* a single Al adatom on Al(111) with Bi in a quarter of its top layer: r2SCAN+rVV10 (remark: the adatom is metastable, as it's lower once it enters or rearranges the surface; the added element's arrangement is assumed) closest Al separation at the energetically most favourable adsorption site 2.75 Å, adatom z coordinate at its ground-state site, with the clean surface's topmost atom at z = 0 0.94 Å, Bader charge q in the most favorable site 0.14 e, absolute value of the Hirshfeld-projected spin moment on the adatom, most stable site 0.00 μB